Simulation summary

At the HSE06 hybrid DFT level, O-site N (N(O)) in rhombohedral perovskite LaAlO3 (net magnetization 0 μB (q = +3), 1 μB (q = +2), metastable geometry for q = +2) (remark: it has rearranged away from the named sites; one charge is never the lowest (negative U); such energies were too low in their lab check) shows a vertical defect-to-conduction-band transition energy, initial charge +2 of 2.45 eV and an E_em for hole capture at q = +2 (vertical, if radiative) of 3.02 eV.
At the PBEsol at r²SCAN's lattice level, Si-site P next to N-site C (P(Si)–C(N)) in Si2N2O [No. 36] (charge +1, C1 symmetry, atom: the defect's C, with 1 P and 2 Si as neighbours) shows an ω_E (stiffest axis, all other atoms clamped) of 943 cm^-1.
According to HSE06 on r²SCAN+rVV10 geometries, O-doped 2H-MoTe2 (P63/mmc, 6.25% of Te sites substituted, 1.6×10²¹ cm⁻³) (layered bulk, neutral dopants in a periodic supercell, undoped r2SCAN+rVV10 lattice parameters, without SOC) (remark: not checked against measurements) has an energy shift of the top of the valence band on doping, with the cores of the host atoms lined up of 0.326 eV, a Bloch character retained by the valence band edge of 62 %, an oxygen character of the valence band edge of 11 %, a host-core-aligned shift of the conduction band minimum (CBM) with doping of 0.133 eV, a band-unfolding weight of the CBM state of 70 % and an O character at the bottom of the conduction band of 0.7 %.
According to r2SCAN meta-GGA, a single Ag interstitial in amorphous SiO2 containing one OH group for every six Si atoms (q = -1 e, Fermi level in mid-gap, arithmetic mean over the global-minimum sites of the cells) (remark: not checked against measurements; the glass is a bond-switching model) has a solution energy relative to bulk Ag of 3.41 eV and an insertion energy relative to an isolated Ag atom of 0.54 eV.
At the ωB97M-V/SMD//B3LYP-D4 level, the aqueous cleavage of the Si-O bond of Si(OSiH3)F2-OSiH3 (a cluster model of SiO2) by water (no further explicit waters, etchant at 1 mol/L, direct path with no adduct) (remark: this method missed its lab check) shows an activation free energy at 25 °C (largest rise from the reactants or any earlier minimum) of 126.0 kJ mol⁻¹ and a log₁₀(k_TST/s⁻¹) per bond (pure H₂O, 25 °C) of -9.3.
According to r²SCAN+rVV10, a 5-atom Mn cluster on Pt(111) (lowest heaped or upright form) has a shortest intracluster Mn–Mn distance of 2.56 Å, a d_min to surface Pt of 2.48 Å, a net atomic charge summed over the cluster, Bader method of 2.69 e, a net spin magnetisation of the cluster by Hirshfeld partitioning of 5.1 Bohr magnetons and a binding energy of the cluster to the surface, relative to the free cluster in the same frozen geometry (positive if bound) of 13.79 eV.
According to r²SCAN+rVV10, the reaction GeCl3* + H* → GeCl2* + HCl(g) (elimination from an adsorbed fragment; the group's Cl leaves with the other site's H) at two bonded surface atoms (Si-GeCl3 and Si-H) on otherwise H-covered Si(110) (1.25 nm² cell) (remark: not checked against measurements; the saddle may be that of another motion) has an activation energy E_a of 2.48 eV and a reverse activation energy relative to the adsorbed products of 0.45 eV.
According to RPBE//r²SCAN+rVV10, the etch step (*GeF)(*Si)2SiF + H(g) → (*Si)2SiHF + *GeF• (H• breaking the Si-Ge dimer bond, from the Si side) on Si0.5Ge0.5(100)-(2×1):F (one F per dimer atom) (at a site with one Si that starts bonded to F at 1.60, Si at 2.35, Si at 2.36 and Ge at 2.47 Å, whose 2.47 Å bond breaks, 1.22 nm² cell) (remark: not checked against measurements; one random arrangement of the alloy) has a reaction energy from separated reactants to product of -1.57 eV.
According to optB88-vdW//rev-vdW-DF2, HfI4* + SiCl3* → HfI3* + SiCl3I* on Si-terminated HfSi(210), indexed in the b < c < a setting (remark: this method puts whole depositions too far uphill; an adsorbate has partly split) has a surface reaction energy ΔE, each adsorbate in its own cell of 0.99 eV.
At the r²SCAN with a full core hole level, an O atom (neighbours Ga at 1.91 Å (which has 5 O), In at 2.06 Å (5 O), In at 2.16 Å (6 O)) in amorphous In-Ga-Zn-O (In:Ga:Zn = 1:4:1) (pristine structure from quench run 3, 1 eV line broadening, absolute energy scale set by the measured peak of ZnO) (remark: such values missed their lab check; a learned potential made the glass) shows an O K-edge onset energy (σ = 0.25 Mb) of 531.66 eV, an O K-edge XAS centroid (528–548 eV) of 538.47 eV, an O K-edge XAS peak position (1st of 2 peaks) of 533.4 eV and an O K-edge absorption peak energy (2nd of 2 peaks) of 538.8 eV.
According to rev-vdW-DF2, Hacac adsorbed on Ni/Si-terminated NiSi(010) (axes b < a < c) (Hacac: acetylacetone (enol)) has a change in zero-point energy upon adsorption of 0 eV, a Bader net charge Q_ads of -1.53 e, a Δφ on adsorption at 1.16 nm² per adsorbate of -0.87 eV and a highest-frequency harmonic mode of the adsorbate of 3040 cm^-1.
According to r²SCAN+rVV10//rev-vdW-DF2, the dissociation of adsorbed CH3OH into adsorbed CH2OH and H on F-precovered Rh(111) (11.9 F atoms per nm²) (supercell area of 1.01 nm²) (remark: the same calculation in rev-vdW-DF2 missed its lab check on clean surfaces' barriers; the barrier may be too high, as the path starts above the reactants' lowest state; any barrier to entering the layer is left out; only an estimate, as no saddle converged; the slab's lower magnetic state isn't used) has a transition-state energy referenced to the vapour-phase reactant of -0.20 eV.
According to rev-vdW-DF2, the band of the bend of OH bonded to Hf and Si (one mode per cell) at the reacting site after the step O-H* + O-Hf(OMe)3* → (O)2Hf(OMe)2* + MeOH (earlier: Hf(OMe)4 monomer binds at O-H and loses OMe as MeOH) on amorphous SiO2 with 4.1 OH per nm² (1.5 nm² cell) (remark: not checked against measurements; one small patch, and a learned potential made the glass; the product may have lower forms) has an infrared intensity I_⊥ (per cell, field perpendicular to the surface plane) of 27 km/mol.
According to DFT (PBEsol), P atom adsorption on the (111) surface of Cu [No. 225] (bulk-terminated (557) vicinal, 12.4 Å terraces, A step (square-microfacet close-packed step), step-bound P, P spacing 7.6 Å along the step, 2 foot + 2 edge + 1 terrace Cu neighbours) (remark: converged only to about 0.04 eV) has a WF shift vs. the pristine surface of 0.14 eV.
At the DD-PBE0 on HSE06 geometries level, Al-site Ag (Ag(Al)) in wurtzite AlN [No. 186] (charge -1, spin 1/2, about C3v symmetry, nucleus: N with 4 Al at 1.91 Å, 5.19 Å from the atom with the most spin) shows a ¹⁴N Fermi contact hyperfine constant of 6.29 MHz, a dipolar hyperfine coupling T of ¹⁴N (A∥ = A_iso + 2T) of 1.39 MHz, a C_Q(¹⁴N) of 0.19 MHz and a net spin within the atom's Voronoi cell of 0.027 electrons.
At the TASK on r²SCAN geometries level, ZnO (P63mc) with Tl on 1.39% of the Zn sites (5.9×10²⁰ cm⁻³) (periodic array of neutral dopants, at the undoped r2SCAN lattice, no spin-orbit coupling) (remark: not checked against measurements; its carriers are neither clearly free nor bound) shows a mean energy of the minority-spin Tl s level in the conduction band (above the valence band edge) of 2.22 eV, a bottom of the minority-spin Tl s level in the conduction band (above the valence band edge) of 2.14 eV, a top of the minority-spin Tl s level in the conduction band (above the valence band edge) of 2.31 eV, a filling of the minority-spin Tl s level in the conduction band of 0.0 % and a share on Tl of the minority-spin Tl s level in the conduction band of 31 %.
At the ωB97M-V/C-PCM//B3LYP-D4 level, Ti–O bond cleavage by HCl in the titanium silicate cluster model Ti(OSiH3)2(OH)-OSiH3 in aqueous solution (with 3 extra waters treated explicitly, 1 mol L⁻¹ preassembled etchant, metal first coordinates the incoming group) (remark: this method missed its lab check; the change with temperature is unreliable; the metal has fewer neighbors than in many solids, so may react far more easily than its film; the metal may hold too few waters; ωB97M-V's barriers on metals are below measured ones; forms with a further bridge, which can be much lower, were left out) shows a log10(k_Eyring/s⁻¹) per bond at 80 °C with 1 mol/L pre-associated etchant of 3.6.
At the HSE06 hybrid DFT level, Si-site vanadium next to Si-site Mg in 4H-SiC (4H, charge state 0, spin 1/2, hk configuration on the Si sublattice, near-C1 symmetry) shows a total net spin on carbon atoms of 0.93 electrons, a total net spin on magnesium atoms of 0.05 electrons, a total net spin on silicon atoms of 0.02 electrons and a total net spin on vanadium atoms of 0.00 electrons.
According to r2SCAN meta-GGA, ZrAl3 [No. 139] (D0₂₃, sheared on (001) toward [110] under pure shear stress, all other stresses relaxed) (remark: this method missed its lab check) has an ideal shear strength (first maximum of the true stress) of 13.6 GPa and an ideal-strength-to-shear-modulus ratio of 0.146.
At the r²SCAN+rVV10 level, the reaction Si-O + CH3OH → Si-OCH3 + H-O of one molecule with one Si-O bond in glassy HfSiO4 (attack on Si bonded to 4 O, cleaving one typical 1.62 Å bond to O that bridges 2 Si at 133°) (remark: this method missed its lab check on reaction energies; a learned potential made the glass; other bonds change too; the search is unsure in glasses with a metal) shows a change in Gibbs free energy on reaction at 1 bar per gaseous species and 25 °C of 1.36 eV, a change in Gibbs free energy on reaction at 1 bar per gaseous species and 400 °C of 2.11 eV and a change in Gibbs free energy on reaction at 1 bar per gaseous species and 900 °C of 3.04 eV.
According to HSE06 hybrid DFT, H at an interstitial site next to Zr-site La (H(i)–La(Zr)) in monoclinic ZrO2 [No. 14] (charge +1, spin 1/2, about C1 symmetry, nucleus: Zr with 7 O at 2.03 to 2.32 Å, 3.95 Å from the atom with the most spin) (remark: a lower, rearranged state exists; the isotropic part is numerically unsure by about 3 MHz; the isotropic part lacks core polarization) has a ⁹¹Zr principal hyperfine coupling constant of smallest magnitude of -3.47 MHz, an intermediate-magnitude principal value of the ⁹¹Zr hyperfine tensor of -3.56 MHz and an A(⁹¹Zr) principal value (largest in magnitude) of -15.5 MHz.
At the r2SCAN meta-GGA level, CrSi2 [P6222] (C40 structure, in shear on (11-21) along [1-100], other stresses relaxed) shows a change in volume when sheared to 21% strain of 3.9 %, a change in volume when sheared to 24.5% strain of 5.3 % and a change in volume when sheared to 28% strain of 7.5 %.
At the r²SCAN ΔSCF on r²SCAN+rVV10 geometries level, an F atom (bonded to Ta; one of 2 alike) of intact adsorbed TaF5 on clean (0001) face of Al2O3 in the alpha phase (areal coverage of 0.73 per square nanometer) (remark: its lab check passed, but had no case like this) shows a F 1s binding energy (referenced to the vacuum level of the adsorbate-free surface, calibrated to one measured line) of 689.88 eV.
According to HSE06-D3(BJ)//r²SCAN+rVV10, the reaction Hf(OCH3)2* + F* + CH3OH(g) → Hf(OCH3)3* + HF(g) at a top Hf atom (originally bonded to 6 F) on HfF4 in the amorphous phase (1.39 nm² supercell) (remark: not checked against measurements; one site of one small amorphous model) has a reaction energy of the ligand's uptake of 0.24 eV.